Computed values

Au2La3Si4(010) surface [No. 12] (6.4 Å film) was studied in optB88-vdW, where its density of states within about 0.2 eV of the Fermi energy equals 0.637 states/eV per atom.
Within DFT-PBEsol, Cu2Si2Yb(100) surface [No. 139] (3.9 Å film) (remark: doubtful) is found to have a density of states within about 0.2 eV of the Fermi energy of 1.712 states/eV per atom.